{"compound": "OH-terminated α-cristobalite SiO2(101) with 4.9 single Si-OH groups per nm²", "system": "band of the Si-O stretch of O bonded to Hf and Si (mixed with the Hf-O stretch of O bonded to Hf and Si; one mode per cell) at the reacting site before the step Hf-O-H* + GaMe3 → Hf-O-GaMe2* + CH4 (earlier: HfCl4 binds at O-H and loses Cl as HCl, then H2O replaces the grafted group's Cl with OH, releasing HCl (three times)), in-plane cell area of 1.6 nm²", "method": "DFT-PBEsol", "remark": "such values missed their lab check in r2SCAN+rVV10", "vibrational frequency in the harmonic approximation [cm^-1]": 1036}
{"compound": "CuAu-ordered GaAlAs2", "space_group": "P-4m2", "system": "vanadium (V, which isn't a vacancy) on Ga's site, an ordered alloy", "method": "DD-RSH-CAM", "remark": "this method missed its lab check on levels", "emission bandwidth at 300 K for hole capture by a center of charge -1 [eV]": 0.27}
{"compound": "monoclinic ZrO2", "system": "carbon atom occupying an oxygen lattice site next to a hafnium atom occupying a zirconium lattice site, charge -1, spin 1/2, on the O site with 4 Zr at a mean 2.21 Å, about C1 symmetry, nucleus: Hf with 6 O at 2.08 to 2.25 Å and 1 C at 2.23 Å, part of the defect, 2.23 Å from the atom with the most spin", "method": "r2SCAN on HSE06 geometries", "remark": "this charge is never the stable one", "net unpaired spin inside the atomic Voronoi polyhedron [electrons]": -0.004}
{"compound": "CoSi2", "space_group": "Fm-3m, cubic", "system": "beryllium atom occupying a cobalt lattice site", "method": "RPBE on r2SCAN geometries", "remark": "not checked against measurements", "solution energy of Be relative to bulk Be and bulk Co [eV]": 1.31}
{"compound": "the gas-phase protolysis Ti(N(CH3)2)3Cp + CH3OH → Ti(N(CH3)2)2(CH3O)Cp + HN(CH3)2", "method": "ωB97M-V//ωB97X-D3(BJ)", "remark": "this method missed its lab check on activation energies", "enthalpy of the singlet transition state relative to the separated reactants at 298 K [kJ/mol]": 14.7}
{"compound": "wurtzite GaN", "system": "manganese atom occupying a gallium lattice site next to a tin atom occupying a gallium lattice site, charge 0, spin 5/2, about C1 symmetry, nucleus: Ga with 4 N at 1.90 to 1.98 Å, 3.23 Å from the atom with the most spin, the lower in isotropic coupling's size of 2 such", "method": "DD-PBE0 on HSE06 geometries", "⁶⁹Ga nuclear quadrupole coupling eQV_zz/h [MHz]": 15.8, "net unpaired spin inside the atomic Voronoi polyhedron [electrons]": 0.009}
{"compound": "Hf(N(CH3)2)Cp(NH) adsorbed on Hf/N-terminated HfN(100)", "method": "rev-vdW-DF2", "shortest Hf–N bond length between adsorbate and surface [Å]": 2.21, "d_min(Hf_ads-Hf_surf) [Å]": 3.11, "shortest N–Hf bond length between adsorbate and surface [Å]": 2.09, "largest Hf-N bond length inside the adsorbate [Å]": 2.25, "largest C-N bond length inside the adsorbate [Å]": 1.48, "largest Hf-C bond length inside the adsorbate [Å]": 2.54}
{"compound": "amorphous In-Ga-O with In:Ga = 1:2", "system": "O atom (bonded to 1 In and 2 Ga; 2.62 Å from the defect) at interstitial H (charge +1; as a hydroxyl; nearest metals Ga at 2.3 Å, In at 2.7 Å, Ga at 3.1 Å, In at 3.3 Å and Ga at 3.3 Å)", "method": "HSE06 on r2SCAN geometries", "remark": "such values missed their lab check; a learned potential made the glass", "NQCC C_Q for ¹⁷O [MHz]": 4.94}